Interstitial K at the Lomer edge dislocation in Si [Fd-3m] (Burgers vector 1/2⟨110⟩, line along ⟨110⟩, glide plane (001), core structure: 5/7 ring, one defect per 15.4 Å of line) was studied in r²SCAN (remark: this method missed its lab check; the crystal between the cell's cores is strongly sheared), where its defect–dislocation binding energy at EF = EV + 0.21 eV, positive for attraction equals 3.63 eV and its defect–dislocation binding energy at EF = EV + 0.54 eV, positive for attraction equals 3.63 eV.